compound & space group & case & theory & density of states within about 0.2 eV of the Fermi level [states/eV per atom] & spin polarisation near the Fermi level [%] & largest spin moment on one atom [μB] \\
\hline
monoclinic CoNi₄Cu₃ & #10 & +2% (001) biaxial strain & DFT-LDA & 1.200 & -57.36 & 1.632 \\